Calculated properties

## P_Al at the CSL interface between NiAl(110) and wurtzite AlN(000-1) with N termination of the AlN, 0.93 nm² of interface per solute atom, surface cell ratio 8:11, relative rotation 12.4°, residual AlN strain 3.7% / -2.7%
DFT-r2SCAN results
remark: not checked against measurements; an idealized interface, with no sites tried inside the AlN
min E_seg vs. substitutional solute in bulk NiAl (E_seg < 0: segregation favored): -1.16 eV

## gaseous NbF4(NCO), name: tetrafluoro(isocyanato)niobium
CCSD(T)//ωB97X-D3(BJ) results
remark: not checked against measurements
IP_vert: 12.31 eV
AIE: 10.80 eV
vertical electron affinity: 1.66 eV
adiabatic electron affinity: 2.41 eV
anion vertical detachment energy: 3.04 eV

## Si-terminated MnP-type RhSi(011) slab with H in a subsurface interstitial position, axes b < a < c, weakest-bound atom of a 10.1 H atoms/nm² adlayer (8 per cell), rest left on the surface, most stable site within 2.15 Å below the surface
RPBE on rescaled rev-vdW-DF2 geometries results
remark: the same calculation in rev-vdW-DF2 missed its lab check on pure metals
energy relative to the adsorbed state H*: 0.87 eV

## H2O on EtCp-precovered Rh(211) (1.7 EtCp/nm²), periodic surface cell of 1.78 square nanometres
r2SCAN+rVV10//rev-vdW-DF2 results
remark: the same calculation in rev-vdW-DF2 missed its lab check on clean surfaces; the slab's lower magnetic state isn't used
adsorption energy, with more negative values meaning stronger binding: -0.73 eV

## amorphous phase of SrTiO3, reaction Ti-O + H2 → Ti-H + H-O of one molecule with one Ti-O bond, for cleavage of one typical 1.99 Å bond between the Ti under attack (bound to 5 O) and the departing O (bound to 2 Ti and 2 Sr, at 86°, 97° and 101° to that bond)
rev-vdW-DF2 on r2SCAN+rVV10 geometries results
remark: barely checked against measurements; a learned potential made the glass; other bonds change too; probably about 0.2 eV too low, to judge by coupled cluster on molecules; the search is unsure in glasses with a metal; reducing the cations instead may be far more favourable; includes the molecule's move from another atom, where it may react more easily
activation energy E_a from the lowest-energy pre-reaction state at the bond: 1.24 eV

## gas-phase protolysis Ni(CH2CHCH2)Cp + CH3C(O)OH → Ni(CH2CHCH2)(CH3C(O)O) + CpH
ωB97M-V//ωB97X-D3(BJ) results
Eckart tunneling coefficient of the highest-lying transition state at 100 °C: 4.9
Eckart tunneling coefficient of the highest-lying transition state at 200 °C: 2.6
Eckart tunneling coefficient of the highest-lying transition state at 300 °C: 1.9
Eckart tunneling coefficient of the highest-lying transition state at 400 °C: 1.6

## amorphous oxide with a metal composition of In:Ga:Zn = 1:3:6, O atom (bonded to 1 In, 2 Ga and 1 Zn; 3.62 Å from the defect) at interstitial H (charge +1; as a hydroxyl; nearest metals Zn at 2.4 Å, Zn at 2.4 Å, Zn at 2.5 Å, In at 2.8 Å and Ga at 2.8 Å)
DFT-r2SCAN results
remark: not checked against measurements; a learned potential made the glass; includes a lasting rearrangement of the glass; without the cell's charged background, about 0.2 eV higher per unit of positive charge; with the core hole its sign may differ
initial-state O 1s core-level binding energy shift relative to the O average in the defect-free film: 0.25 eV
O 1s BE shift (initial state only, same atom, defective minus pristine): 0.06 eV

## hydroxylated m-HfO2(-111) with 2.3 terminal and 2.3 bridging OH per nm², reaction O-H* + O-SiH3* → (O)2SiH2* + H2 (later ligand exchange; following O-H* + SiH3(NiPr2) → O-SiH3* + HNiPr2; the grafted Si is bonded to two O of the surface), computational cell spanning 1.31 nm^2
r2SCAN+rVV10 results
ΔZPE of the reaction to the separated products: -0.23 eV

## reaction Ru(CH2CHCHCH2)(PhEt)* → Ru(CH2CHCHCH2)* + PhEt* on Ru(10-15) precovered with 11.8 H per nm², 1.69 nm² cell, PhEt: ethylbenzene
rev-vdW-DF2 results
remark: this method missed its lab check on clean surfaces' barriers; an adsorbate's ring lies on the surface, and has nearly left its metal
E_a from the adsorbed reactant: 0.19 eV

## single rhodium atom on the (111) face of silver
r2SCAN+rVV10 results
nearest-neighbour distance to Ag at the preferred adsorption site: 2.63 Å
Δz from the clean surface's topmost atom, at the most stable binding site: 1.95 Å
Bader partial charge at the energetically preferred site: -0.04 e
absolute Hirshfeld spin moment of the adatom at its most stable site: 1.30 μ_B
energy in the hcp hollow less that in the fcc hollow: 0.026 eV

## reaction H2O2* → 2 OH* on Ir(111) precovered with 1.9 (EtCp) per nm², periodic surface cell of 1.61 square nanometres
harmonic transition-state theory on r2SCAN+rVV10//rev-vdW-DF2 results
remark: the same calculation in rev-vdW-DF2 missed its lab check on clean surfaces' barriers
base-10 logarithm of the forward reaction rate constant in s⁻¹ at 200 °C: 12.3
base-10 logarithm of the forward reaction rate constant in s⁻¹ at 300 °C: 12.4
base-10 logarithm of the forward reaction rate constant in s⁻¹ at 400 °C: 12.5
log10 of the reverse reaction rate per site in s⁻¹ at unit coverages and 300 °C: -11.1

## alpha-quartz GeO2, aluminum-for-germanium substitution paired with a missing oxygen atom (Al_Ge–V_O), charge 0, spin 1/2, about C1 symmetry, nucleus: O with 2 Ge at 1.73 to 1.77 Å, 1.77 Å from the atom with the most spin
DFT-HSE06 results
integrated p spin density inside the atomic PAW sphere: 0.058 electrons

## the reaction Al(C2H5)3* → Al(C2H5)2* + C2H5* on Al/Rh-terminated RhAl(110) precovered with 4.0 C2H5 per nm², 1.01 nm² cell
optB88-vdW//rev-vdW-DF2 results
remark: the same calculation in rev-vdW-DF2 missed its lab check on clean surfaces' barriers; the barrier may be too high, as the path starts above the reactants' lowest state; the layer rearranges into a higher form than its reference, and a lower one may exist; the saddle is mainly another motion than the bond's breaking
E_TS − E(gas-phase reactant): -0.37 eV
difference in gas-referenced transition-state energy between the covered and clean surfaces (covered − clean): 1.05 eV

## OH-terminated α-cristobalite SiO2(101) with 4.9 single Si-OH groups per nm², gain peak (mostly the rock of CH3 bonded to N) in the infrared difference spectrum (after less before, reacting groups only, field normal to the surface, 20 cm-1 line width) of the step O-H* + Mo(NMe2)4 → O-Mo(NMe2)3* + HNMe2, slab model with a cell area of 1.6 nm²
r2SCAN+rVV10 results
remark: not checked against measurements; the product may have lower forms
height-matched single-line IR intensity gained per simulation cell: 2.3 km/mol

## amorphous oxide with a metal composition of In:Ga:Zn = 5:1:6, In atom (bonded to 5 O; 2.58 Å from the defect) at interstitial H (charge -1; as H on metal; nearest metals Zn at 1.6 Å, In at 2.6 Å, Zn at 2.7 Å, Ga at 3.1 Å and Zn at 3.1 Å)
LAK on r2SCAN geometries results
remark: such values missed their lab check, which had only other elements; a learned potential made the glass; usually not the lowest form at this charge; includes a lasting rearrangement of the glass
C_Q(¹¹⁵In): 140 MHz

## W2C in P-31m, #162, osmium interstitial (Os_i)
DFT-r2SCAN results
remark: not checked against measurements
E_sol(Os) vs. bulk Os: 6.10 eV

## 4H-SiC in P63mc, Ta on Si's site, 4H polytype, charge 0, spin 1/2, on the quasi-cubic site of Si, about C1 symmetry, nucleus: Si with 4 C at 1.85 to 1.89 Å, 3.18 Å from the atom with the most spin, mean of 2 alike
DFT-HSE06 results
remark: not fully relaxed
net unpaired spin inside the atomic Voronoi polyhedron: 0.013 electrons
s-projected spin magnetization within the atom's PAW sphere: 0.003 electrons
integrated p spin density inside the atomic PAW sphere: 0.004 electrons
d contribution to the site's PAW-sphere spin magnetisation: 0.001 electrons

## GaN, germanium-for-gallium substitution paired with a missing nitrogen atom (Ge_Ga–V_N), total magnetization (μB): 1 for q = +1, 0 for q = 0
DFT-r2SCAN results
remark: such energies were too low in their lab check
vertical absorption energy for exciting an electron from the defect at charge 0 to the conduction band: 1.01 eV
photon energy of vertical emission on hole capture at charge 0, if radiative: 1.36 eV

## N-on-O substitution close to the Al2O3/GaN(0001) heterointerface, 0.8 Å into the amorphous Al2O3 from interface 1, the Ga face, (0001), of GaN against Al2O3, at a site bonded to 2 Al + 1 Ga, Fermi level at the VBM of GaN, against N2 molecules and O2 molecules
DFT-HSE06 results
remark: one site in one model; not checked against measurements
ΔE_f, charge state +1: 4.00 eV
ΔE_f, charge state 0: 5.00 eV
ΔE_f, charge state -1: 6.30 eV

## P-doped GaN (P63mc, 6.25% of N sites substituted, 2.7×10²¹ cm⁻³), non-SOC calculation, ordered array of neutral impurities, host at its undoped r2SCAN lattice constants
DFT-r2SCAN results
remark: not checked against measurements; the valence band edge is ill-defined
theoretical ⟨E⟩ − E_v of the impurity band in the bandgap: 0.32 eV
theoretical energy of the in-gap impurity band bottom with respect to the valence band edge: -0.27 eV
theoretical high-energy edge of the impurity band in the forbidden gap, measured from the top of the valence band: 0.81 eV
electron filling of the in-gap dopant band: 100 %
fraction of the in-gap impurity band localized on P: 28 %
projection of the in-gap impurity band onto the atoms adjacent to P: 24 %

## Ge(111), with one H on each top Ge atom, etch step (*Ge)GeH2F → *GeH + GeHF(g) (GeHF leaving), 1.25 nm² cell
r2SCAN+rVV10 results
remark: this method missed its lab check on desorption
ΔE for the reaction giving separated products: 1.79 eV

## Ru60Ta15C25 in the amorphous state, amorphized by a melt-quench cycle
r2SCAN on PBEsol geometries results
remark: some light atoms bonded to each other; a learned potential made the glass
density of states at the Fermi energy N(E_F): 0.67 states/(eV atom)

## C in Fd-3m, #227, substitutional magnesium paired with substitutional oxygen (Mg_C–O_C), charge 0, spin 1, about Cs symmetry, nucleus: C with 3 C at 1.49 to 1.50 Å and 1 Mg at 2.01 Å, 4.31 Å from the atom with the most spin
PBEsol on HSE06 geometries results
remark: the ground state is unsure
isotropic ¹³C hyperfine coupling constant: 38.0 MHz
dipolar part of the ¹³C hyperfine interaction, (A∥ − A_iso)/2: 20.4 MHz
net unpaired spin inside the atomic Voronoi polyhedron: 0.349 electrons

## gas-phase reaction CoCp(CO)2 + SiF(OSiH3)3 → CoF(CO)2 + Si(OSiH3)3(cyclo[CHCHCHCHCH]), second reactant: a molecular model of a fluoride; surface modeled: silica
PBE0-D3(BJ)//ωB97X-D3(BJ) results
remark: not checked against measurements
molar reaction enthalpy Δ_rH at T = 298 K: 211.1 kJ mol⁻¹